Computed values

gas-phase dissociative electron attachment e⁻ + GeCpMe3 → GeMe3⁻ + Cp; r²SCAN-D4//ωB97X-D3(BJ) (remark: not checked against measurements); thermochemical threshold energy at 0 K 1.44 eV
gas-phase DEA pathway from SbCl₃(OH₂) to Cl plus a SbCl₂(OH₂)⁻ ion consisting of weakly bound subunits; CCSD(T)//ωB97X-D3(BJ) (remark: not checked against measurements; a ground state's spin is unsure); thermochemical threshold energy at 0 K 1.30 eV
gas-phase dissociative ionization e⁻ + WOF4(OMe2) → WF4(OMe2) + O⁺ + 2 e⁻; ωB97M-V//ωB97X-D3(BJ) (remark: not checked against measurements); thermochemical threshold energy at 0 K 20.97 eV
the gas-phase dissociative electron attachment e⁻ + MoH(CO)4 → MoH(CO)3⁻ + CO; r²SCAN-D4//ωB97X-D3(BJ) (remark: not checked against measurements); thermochemical threshold energy at 0 K -1.33 eV
gas-phase ion-pair formation e⁻ + Si(iBu)Cl3 → Si(iBu)Cl2⁺ + Cl⁻ + e⁻; PBE0-D3(BJ)//ωB97X-D3(BJ) (remark: not checked against measurements); thermochemical threshold energy at 0 K 8.09 eV
reaction W(CO)₂(NO)(g) + e⁻ → W(CO)(NO)⁺(g) + CO(g) + 2e⁻; ωB97M-V//ωB97X-D3(BJ) (remark: not checked against measurements; a ground state's spin is unsure; spin-contaminated); thermochemical threshold energy at 0 K 9.03 eV
the gas-phase ion-pair formation e⁻ + Ti(SiH3)Cl3 → TiCl3⁻ + SiH3⁺ + e⁻; B2GP-PLYP-D3(BJ)//ωB97X-D3(BJ) (remark: not checked against measurements); thermochemical threshold energy at 0 K 7.87 eV
gas-phase ion-pair formation e⁻ + Si(OH)(OEt)2 → Si(OEt)2⁺ + OH⁻ + e⁻; r²SCAN-D4//ωB97X-D3(BJ) (remark: not checked against measurements); thermochemical threshold energy at 0 K 9.94 eV
gas-phase ion-pair process e⁻ + RhCl(PF₃) → RhCl⁺ + PF₃⁻ + e⁻; CCSD(T)//ωB97X-D3(BJ) (remark: not checked against measurements; a ground state's spin is unsure); thermochemical threshold energy at 0 K 11.30 eV
dissociative electron attachment to gas-phase Ti(SiH₃)₄ forming SiH₃⁻ and Ti(SiH₃)₃; CCSD(T)//ωB97X-D3(BJ) (remark: not checked against measurements); thermochemical threshold energy at 0 K 0.50 eV
gas-phase dissociative electron attachment e⁻ + MoO2Cl(OEt) → MoOCl(OEt)⁻ + O; ωB97M-V//ωB97X-D3(BJ) (remark: not checked against measurements; unsure, as CCSD(T) disagrees); thermochemical threshold energy at 0 K 4.45 eV
gas-phase dissociative ionization e⁻ + BMe(NMe2) → B(NMe2) + CH3⁺ + 2 e⁻; ωB97M-V//ωB97X-D3(BJ) (remark: not checked against measurements); thermochemical threshold energy at 0 K 12.55 eV
the gas-phase dissociative ionization e⁻ + Sn(dmamp) → Sn + dmamp⁺ (rearranged) + 2 e⁻, dmamp: 1-dimethylamino-2-methyl-2-propoxo; B2GP-PLYP-D3(BJ)//ωB97X-D3(BJ) (remark: not checked against measurements; an atom's spin-orbit lowering may be too small); thermochemical threshold energy at 0 K 8.49 eV
gas-phase ion-pair formation e⁻ + GeH2Me2 → GeHMe2⁺ + H⁻ + e⁻; ωB97M-V//ωB97X-D3(BJ) (remark: not checked against measurements); thermochemical threshold energy at 0 K 9.51 eV
gas-phase ion-pair formation e⁻ + NiCpF → NiF⁻ + Cp⁺ + e⁻; PBE0-D3(BJ)//ωB97X-D3(BJ) (remark: not checked against measurements; a ground state's spin is unsure); thermochemical threshold energy at 0 K 10.43 eV
gas-phase ion-pair formation e⁻ + MeCH=NH → HCNH⁺ + CH3⁻ + e⁻, parent molecule: ethanimine; ωB97M-V//ωB97X-D3(BJ) (remark: not checked against measurements); thermochemical threshold energy at 0 K 10.82 eV
dissociative (e,2e) ionization of gas-phase Mg(SH) to Mg⁺ and neutral SH; B2GP-PLYP-D3(BJ)//ωB97X-D3(BJ) (remark: not checked against measurements); thermochemical threshold energy at 0 K 9.55 eV
H⁻ production by DEA to gas-phase GaH₃(CO) with GaH₂(CO) as the neutral fragment; ωB97M-V//ωB97X-D3(BJ) (remark: not checked against measurements); thermochemical threshold energy at 0 K 2.50 eV
the gas-phase dissociative electron attachment e⁻ + PH2I → PH2 + I⁻; ωB97M-V//ωB97X-D3(BJ) (remark: not checked against measurements); thermochemical threshold energy at 0 K -0.83 eV
the gas-phase dissociative electron attachment e⁻ + GeMe2(NMe2) → GeMe2 + NMe2⁻; B2GP-PLYP-D3(BJ)//ωB97X-D3(BJ) (remark: not checked against measurements; a structure keeps a stray imaginary mode); thermochemical threshold energy at 0 K 1.63 eV
H⁻ formation from gaseous P(O)H by electron-induced ion-pair dissociation, leaving PO⁺; ωB97M-V//ωB97X-D3(BJ) (remark: not checked against measurements); thermochemical threshold energy at 0 K 10.34 eV
gas-phase dissociative electron attachment e⁻ + Rh(Me-amd)(C2H4)2 → Rh(C2H4)2⁻ + Me-amd, Me-amd: N,N'-dimethylacetamidinato; ωB97M-V//ωB97X-D3(BJ) (remark: not checked against measurements); thermochemical threshold energy at 0 K 2.25 eV
capture of a free electron by vapor-phase SiCl₂(NH₃) with dissociation to SiCl₂⁻ + NH₃; r²SCAN-D4//ωB97X-D3(BJ) (remark: not checked against measurements); thermochemical threshold energy at 0 K -0.43 eV
dissociative (e,2e) reaction of gas-phase ZrCl₃(OAc) leading to neutral ZrCl₃ and structurally rearranged OAc⁺; r²SCAN-D4//ωB97X-D3(BJ) (remark: not checked against measurements); thermochemical threshold energy at 0 K 13.03 eV